Within HSE06 hybrid DFT, a Ge-centred dangling bond with Si₂Ge back-bonds near the SiO2/Si0.5Ge0.5(001) interface with Si0.5Ge0.5 at its own relaxed lattice constant (0.5 Å into the Si0.5Ge0.5 from interface 2, total charge 0, reaction: Ge• + H2 → Ge-H + H) (remark: one path at one site in one model; this method missed its lab check) is found to have an energy of the separated products relative to the separated reactants of 1.36 eV.